First-principles data

According to BLYP, Mg1 S4 Se2 Zn5 [P3m1, no. 156] (P = 4 GPa) has a mean electron mass of 0.17 m_e. At the rev-vdW-DF2 level, Hf1 Pt2 Se5 Te1 [Cm, no. 8] (remark: doubtful: the gap is so narrow that the bands may be inverted) shows a mean electron mass of 0.66 m_e. At the HSE06 level, GeSe2 [I-42d] (at 2 GPa) shows a mean electron mass of 0.51 m_e. At the r²SCAN level, Cd1 Mg1 Se2 [P-4m2, no. 115] (fixed MgCdS2 cell) shows a mean electron mass of 0.18 m_e. At the HSE06 level, Al1 N1 shows a mean electron mass of 0.30 m_e. According to LDA, Mg1 O6 Sn5 [P4mm, no. 99] has a mean electron mass of 0.39 m_e. According to WC, Cs3 H3 Mo1 O3 [R3, no. 146] (uniaxially strained by +2% along [1-100], zero transverse strain) has a mean electron mass of 1.05 m_e. According to r²SCAN, As3 Ca2 Cs1 Mg2 [Pmmm, no. 47] has a mean electron mass of 0.21 m_e. At the HSE06+D3(BJ) level, C10H10F2CdN6O2 [P-1, no. 2] (remark: doubtful) shows a mean electron mass of 3.04 m_e. According to PBEsol, La1 O6 Sc3 [Imm2, no. 44] has a mean electron mass of 1.68 m_e. At the vdW-DF-cx level, Ge1 O4 Si1 [Fdd2, no. 43] (uniaxially strained by -1.5% along [001]) shows a mean electron mass of 0.57 m_e. At the rVV10 level, C6H4Br2O2Se [Pc, no. 7] (P = 1 GPa) (remark: doubtful) shows a mean electron mass of 0.88 m_e. According to HSE06, Ga6AlPSb6 [Imm2] (-3% biaxial strain in the (001) plane) (remark: doubtful: two programs disagree under PBEsol) has a mean electron mass of 0.27 m_e. In experiments on Mo1 Se2 (P63/mmc), the electron mass is 0.8 m_e (monolayer). According to HSE06, Mo1 Se2 [P-6m2, no. 187] (P = 2 GPa) has a mean electron mass of 0.53 m_e. At the r²SCAN level, Fr3CuAg2P2 [C2/m] shows a mean electron mass of 0.32 m_e. At the r2SCAN+rVV10 level, C2H8CdN2O4Te2 [P2_1/c, no. 14] (P = 8 GPa) shows a mean electron mass of 1.14 m_e. At the PBEsol level, BaLuTe2H [P4/mmm] shows a mean electron mass of 0.21 m_e. According to rVV10, α-CF4 [C2/c, no. 15] (P = 4 GPa) has a mean electron mass of 0.65 m_e. At the r2SCAN+D3(BJ) level, C4H4O2 [P2_1, no. 4] shows a mean electron mass of 1.83 m_e. At the r²SCAN level, Ba8 Ge1 P8 Sn3 [P1, no. 1] ((001) plane strained biaxially by -0.8%) shows a mean electron mass of 0.57 m_e. At the PBEsol level, B1 Cu1 S1 Se1 [Cc, no. 9] (P = 8 GPa) shows a mean electron mass of 0.41 m_e. According to HSE06, Mg1 Se1 Sn1 Te1 [P6_3mc, no. 186] has a mean electron mass of 0.33 m_e. According to HSE06, Hg2 S3 Se3 Zn4 [P3m1, no. 156] has a mean electron mass of 0.13 m_e. According to HSE06, BeCd2SeTe2 [Imm2] has a mean electron mass of 0.14 m_e.